With r²SCAN+rVV10, we obtain for Cs2GeSe3 (C2/m) a mass density of 4.30 g/cm3, an energy relative to competing phases of -33 meV per atom and a cohesive energy of 3.35 eV atom⁻¹. Measurements on Cs2GeSe3 (monoclinic) find a density of 4.248 g/cm³ (X-ray density).
Calculations on monoclinic zinc diarsenide with r²SCAN yield a mass density of 5.12 g/cm3, an energy relative to competing phases of -91 meV per atom and a cohesive energy of 2.63 eV atom⁻¹. As measured, it has a density of 5.08 g/cm³.
Calculations on Zn4Cu4Sr3 (No. 71) with r²SCAN yield a mass density of 5.51 g/cm3, an energy relative to competing phases of 44 meV per atom, a cohesive energy of 2.58 eV atom⁻¹ and a DOS(EF) of 0.52 per eV per atom.
With r²SCAN, we obtain for niobium(II) oxide (No. 221) a mass density of 7.23 g/cm3, an energy relative to competing phases of -51 meV per atom, a cohesive energy of 6.85 eV atom⁻¹ and a DOS(EF) of 0.35 per eV per atom. When it is measured, the density is 7.3 g/cm³ (cubic, theoretical density) and the cohesive energy is 7.3 eV per atom (heat of atomization of crystalline solid).
Calculations on Ra3CdO4 (R-3c) with r²SCAN yield a mass density of 8.35 g/cm3, an energy relative to competing phases of 51 meV per atom and a cohesive energy of 4.29 eV atom⁻¹.
Calculations on Ga3Fe14Tb2C2 (No. 12) with r²SCAN yield a mass density of 8.01 g/cm3, an energy relative to competing phases of 89 meV per atom and a DOS(EF) of 0.53 per eV per atom.
Calculations on SrInIO6 (P-31c) with r²SCAN yield a mass density of 5.33 g/cm3, an energy relative to competing phases of -49 meV per atom and a cohesive energy of 4.04 eV atom⁻¹.
With r²SCAN, we obtain for CaCu2SiTeSe3 (Cm) a mass density of 4.83 g/cm3, an energy relative to competing phases of 82 meV per atom and a cohesive energy of 3.77 eV atom⁻¹.
Calculations on ReNa5O6 (No. 12) with r²SCAN yield a mass density of 4.65 g/cm3, an energy relative to competing phases of -115 meV per atom and a cohesive energy of 4.41 eV atom⁻¹.
Calculations on AlMg2AgS4 (No. 121) with r²SCAN+rVV10 yield a mass density of 2.98 g/cm3, an energy relative to competing phases of 24 meV per atom and a cohesive energy of 4.13 eV atom⁻¹.
With r²SCAN, we obtain for B3 beryllium monosulfide a mass density of 2.36 g/cm3, an energy relative to competing phases of -1222 meV per atom and a cohesive energy of 4.60 eV atom⁻¹. In the lab, BeS (F-43m) shows a density of 2.36 g/cm³ (ZnS type) and a cohesive energy of 824 kJ/mol (heats of formation).
Calculations on Cu3O2H2F4 (No. 14) with r²SCAN+U+rVV10 yield a mass density of 4.62 g/cm3 and an energy relative to competing phases of -3 meV per atom.